formula, space group, system, functional, remark, result
"atomic Cl adsorbed on fluorinated α-Al2O3(0001), with 5.1 terminal F and 5.1 bridging F per nm²", -, coverage 0.73 per nm², r2SCAN+rVV10, -, net Bader charge on the adsorbate -0.12 e; vacuum level shift on adsorption -0.41 eV; magnitude of the adsorbate's Hirshfeld spin moment 0.76 μB
"bare Si(001)-(2×1) surface, biaxial strain +3.0%", -, "reaction Sn (second layer) + Si (top layer) → Sn (top layer) + Si (second layer) (direct exchange between the top two layers; the two bonded atoms swap places directly, with no adatom or vacancy to help), 2.51 nm² cell", transition-state theory on r2SCAN+rVV10, not checked against measurements, log10 of the rate constant of crossing the barrier in s⁻¹ (400 °C) 2.6; log10 of the rate constant of crossing the barrier in s⁻¹ (600 °C) 5.1; log10 of the rate constant of crossing the barrier in s⁻¹ (800 °C) 6.6; log10 of the rate constant of crossing the barrier in s⁻¹ (1000 °C) 7.7
a-SiO2 with 4.1 surface OH sites per nm², -, "band of the O-H stretch of hydrogen-bonded OH bonded to Si (the lower in wavenumber of 2 such; one mode per cell) at the reacting site before the step O-H* + SiH3(NiPr2) → O-SiH3* + HNiPr2, 1.5 nm² cell", rev-vdW-DF2, "not checked against measurements; one small patch, and a learned potential made the glass", "infrared intensity (per cell, field normal to the surface) 30 km/mol"
HZO, "Pc, No. 7", "substitutional tungsten impurity at the hafnium site paired with a hydrogen interstitial defect, an ordered alloy, in its lowest form at each charge", r2SCAN meta-GGA, not checked against measurements, transition level above valence band (+1/0) 2.87 eV; pressure coefficient of the transition level's height above the valence band (+1/0) -6 meV/GPa; pressure coefficient of the transition level's depth below the conduction band (+1/0) 19 meV/GPa
a-InGaZnO (In:Ga:Zn = 1:3:2), -, "Zn atom (bonded to 4 O; 3.56 Å from the defect) at an O vacancy holding two H (charge 0; as two H on metals; the missing O was bonded to 2 Ga and 1 Zn; nearest metals Ga at 1.9 Å, Ga at 2.0 Å, Zn at 2.2 Å, Ga at 3.1 Å and Ga at 3.2 Å)", LAK on r2SCAN geometries, such values missed their lab check; a learned potential made the glass, quadrupole coupling C_Q of ⁶⁷Zn -33.0 MHz
vanadium incorporated in place of hafnium in a single 1T-HfS2 layer in vacuum, -, -, r2SCAN+rVV10, not checked against measurements, formation energy when neutral (from bcc V and hcp Hf) 2.95 eV
one Sr atom on free-standing graphene with a divacancy whose 4 rim atoms are replaced by N, -, -, r2SCAN+rVV10, this method missed its lab check, "binding energy (at its deepest site, against the free atom, positive if bound) 6.09 eV; energy relative to the free atom (at the transition state for passing through) -2.29 eV; energy relative to bulk Sr (at its deepest site) -4.11 eV; energy relative to bulk Sr (at the transition state for passing through) -0.31 eV; energy relative to an adatom on the pristine sheet (at its deepest site) -4.84 eV; energy relative to an adatom on the pristine sheet (at the transition state for passing through) -1.04 eV"
titanium nitride, "Fm-3m, No. 225", "cleavage fracture on (110) planes, cut between atomic planes 1.50 Å apart, with Ti and N outermost on both sides", r2SCAN meta-GGA, r2SCAN probably overstates the clean faces' magnetism, "largest atomic magnetic moment (at a rigid opening of 1.9 Å) 0.44 μB; largest atomic magnetic moment (at a rigid opening of 2.6 Å) 0.46 μB; largest atomic magnetic moment (at a rigid opening of 3.6 Å) 0.47 μB; largest atomic magnetic moment (rigidly separated, far apart) 0.47 μB"